{"formula": "Bi2Sb2S3Te3", "sg": "Cm, no. 8", "xc": "PET-OMAD-S (machine-learned potential)", "average volume per atom [A^3/atom]": 29}